First-principles data

- amorphous SiO2 slab bearing 4.1 OH per square nanometer of surface, band of the Si-O stretch of OH bonded to Si (mixed with the bend of OH bonded to Si; motion of the slab's own bonds; one mode per cell) at the reacting site after the step O-H* + SiH2I2 → O-SiH2I* + HI, A_cell = 1.5 nm²: rev-vdW-DF2 (remark: such values missed their lab check in r2SCAN+rVV10; one small patch, and a learned potential made the glass; the product may have lower forms) harmonic frequency 883 cm⁻¹
- Si (001) (2×1 phase, H-capped elsewhere), band of the bend of GeH bonded to Cl and two Si (the higher in wavenumber of 2 such; one mode per cell) at the reacting site before the step Cl* + H* → HCl(g) (with one atom from each of two neighbouring top atoms that aren't dimerised (GeH-Cl and GeH-H); each site atom also has an outer H), A_cell = 2.4 nm²: r2SCAN+rVV10 harmonic frequency 707 cm⁻¹, harmonic wavenumber after deuteration (H → D) 507 cm⁻¹